HfH(NH2) on Hf/N-terminated HfN(100) by optB88-vdW//rev-vdW-DF2 (remark: the same calculation in rev-vdW-DF2 missed its lab check) => ΔEf vs. Hf(s) and NH3(g) -1.42 eV
Zn4SeS3 in P-43m, Pd on Zn's site, an ordered alloy by r2SCAN with HSE06 band edges => maximum stable charge state 1 e, lowest value of q among the stable charge states -2 e